Calculated properties

According to transition-state theory on rev-vdW-DF2//r2SCAN+rVV10, the etch step (*O)2SiF2 + H2O(g) → (*O)SiF2(OH) + *OH (H2O breaking the Si-O back bond; once the site has reacted with 1 HF) on amorphous SiO2 terminated with free OH groups at 1.4 per nm² (attack on the 1.60 Å bond of the Si with pre-reaction bonds to F (1.58, 1.58 Å) and O (1.59, 1.60 Å), in a cell of 1.45 nm²) (remark: r2SCAN+rVV10 missed its lab check on barriers; one patch of a glass that a learned potential made; one site of one small amorphous model; the surface is metastable, as it has a lower form) has a log10 of the rate of crossing the barrier in s⁻¹ (from the gas at 1 Torr, per free site, 25 °C) of -7.9, a log10 of the rate of crossing the barrier in s⁻¹ (from the gas at 1 Torr, per free site, 250 °C) of -3.6, a log10 of the rate of crossing the barrier in s⁻¹ (from the gas at 1 Torr, per free site, 600 °C) of -1.3, a log10 of the rate constant of crossing the barrier in s⁻¹ (from the adsorbed state, 25 °C) of -3.1, a log10 of the rate constant of crossing the barrier in s⁻¹ (from the adsorbed state, 250 °C) of 3.1 and a log10 of the rate constant of crossing the barrier in s⁻¹ (from the adsorbed state, 600 °C) of 6.4.
At the transition-state theory on ωB97M-V//r2SCAN+rVV10 level, the etch step (*Si)3SiH + NH3(g) → (*Si)2SiH(NH2) + *SiH (NH3 breaking the Si-Si back bond) on Si(111), with one H on each top Si atom (1.15 nm² cell) (remark: r2SCAN+rVV10 missed its lab check on barriers) shows a log10 of the rate of crossing the barrier in s⁻¹ (from the gas at 1 Torr, per free site, 25 °C) of -26.8, a log10 of the rate of crossing the barrier in s⁻¹ (from the gas at 1 Torr, per free site, 250 °C) of -14.3, a log10 of the rate of crossing the barrier in s⁻¹ (from the gas at 1 Torr, per free site, 600 °C) of -7.4 and a log10 of the rate constant of crossing the barrier in s⁻¹ (from the adsorbed state, 25 °C) of -20.2.